Computed values

TbScTa2O8 (space group No. 3) by r²SCAN (remark: 4f levels left out) → theoretical Eg 4.68 eV
Sr3As10P4 (space group No. 14) by r2SCAN+rVV10 → lowest optical phonon frequency at Γ 30 cm⁻¹, top of the phonon spectrum at Γ with the LO–TO correction applied 370 cm⁻¹
ZnAuPS4 (space group I-4), temperature: 300, doping: 19 by a constant relaxation time in r2SCAN with spin-orbit coupling → Seebeck coefficient at 300 K and an electron concentration of 10¹⁹ cm⁻³ in the constant relaxation time approximation -156 uV/K, thermopower at 300 K for 10¹⁹ cm⁻³ hole doping within the constant scattering time approximation 444 uV/K
BaNdO(BO3) (space group No. 155) by r²SCAN → ion-clamped dielectric constant 3.49, lowest optical phonon frequency at Γ 22 cm⁻¹, top of the phonon spectrum at Γ with the LO–TO correction applied 1364 cm⁻¹, mean infrared-active phonon frequency 111 cm⁻¹
CaPdIn (space group No. 189) by r²SCAN → solar absorptance αs (flat surface) 33 %, −Re(ε)/Im(ε) at a wavelength of 555 nm 1.07, R(555 nm) 73 %, visible light transmission (VLT) at 10 nm film thickness 43 %, variation of reflectance R with polarisation at 555 nm 16 points
ReMnB4 (space group No. 187) by r²SCAN → maximum local magnetic moment 1.03 μB, spontaneous magnetization 0.00 T, magnitude of the spin polarisation of the Fermi-level density of states 0.0 %, lowest energy among non-FM spin configurations, referenced to FM -31 meV per magnetic atom
NaCaBiSe3 (space group No. 8) by an optimally tuned hybrid (PBE-based, with a spin-orbit correction) → theoretical optimally tuned hybrid-functional separation between the lowest direct gap and the fundamental gap 0.11 eV
BaLuBiS4 (space group Pnma) by PBEsol, of the electrons alone, at long wavelengths → n 2.877, optical anisotropy Δn 0.131
LiAl2SbSe2 (space group No. 119) by HSE → theoretical Eg 1.61 eV
LaCuS2 (space group No. 14) by r²SCAN → DOS effective mass of electrons mde 0.74 m0, electron effective mass in the lightest direction 0.50 m0, electron effective mass in the heaviest direction 1.74 m0, CB to CB+1 separation ΔE at the CBM k-point 0.93 eV, m*_DOS,h 0.84 m0, minimum eigenvalue of the hole effective-mass tensor 0.31 m0
cadmium diarsenide (space group No. 98) by HSE → mean atomic volume 25.5 Å^3/atom
NaPtSi3 (space group No. 107) by r²SCAN → crystallographic density Dx 5.85 g/cc, energy above the lowest-energy combination of other phases 69 meV atom⁻¹, atomisation energy per atom 4.47 eV per atom, total DOS at the Fermi energy 0.39 per eV per atom